Computed values

Cu2In (Cmcm), (001) surface, 6.4 Å film by r2SCAN meta-GGA -> E_vac − E_F 4.4 eV
Sr4Sb2N (I4/mmm), (100) surface, 10.0 Å film by DFT (PBEsol) -> calculated band gap 0.0 eV
Se₄Sn₅ (P2₁/c), neutral vacant Sn site (next to 3 Se and 3 Sn), 36 atoms per supercell by DFT (PBEsol) -> average outward displacement of the defect's nearest neighbors -0.171 angstrom, maximum displacement of a host atom from its unrelaxed position 0.985 angstrom
CuAlF6 (R-3), (11-20) surface, 9.7 Å film by LDA+U (remark: doubtful: it includes the strain energy of another functional's geometry) -> surface energy 1.1 J m⁻²
AlSbTe₃ (010) surface (P2₁/m), slab thickness = 8.1 Å by r2SCAN meta-GGA -> electron affinity χ 4.1 eV
SrAuBi2 (P4/nmm), (100) surface, 7.1 Å film by r2SCAN+SOC -> E_vac − E_F 3.3 eV
CuSScSe (C2/m) by HSEsol -> calculated band gap 1.7 eV
Cd₇HgSe₇Te (P3m1), Ga atom occupying a Cd lattice site (site 1 of 7), 1/21 substitution by HSE06 hybrid DFT -> calculated widest DOS gap near the Fermi level E_F 0.440 eV, calculated energy gap between occupied and unoccupied states 0.000 eV
Ag₃HgNb₆ (Amm2) by PET-MAD-S 1.6 (machine-learned potential) -> bulk modulus K 142 GPa
YNbSi (I4/mmm), (001) surface, 15.5 Å film by PET-MAD-S 1.6 (machine-learned potential) -> surface energy 0.9 J m⁻²
ClErH (R3̄m) by r2SCAN+D3(BJ) -> enthalpy of formation -1.8 eV atom⁻¹
AuCa₆CuPt (P312) by r2SCAN meta-GGA -> enthalpy of formation -0.4 eV atom⁻¹
ScNi4Cu (F-43m), neutral Sc vacancy, 24-atom cell, from the pure elements by DFT (PBEsol) -> defect formation enthalpy ΔH_f 5.1 eV
CoLaO₆Po (P312) by r2SCAN meta-GGA -> calculated E_g (direct) 1.522 eV
CuGaV₂ (010) surface (P2₁/m), slab thickness = 7.8 Å by HISS -> E_vac − E_F 3.9 eV
WFePd6 (P4/mmm) by HSE06 hybrid DFT (remark: doubtful: the cells may be in different spin or electronic states, so their differences needn't come from the stated change) -> mean density of states in a window of roughly ±0.4 eV centred on E_F 0.536 states/eV per atom, near-E_F spin polarization -36.16 %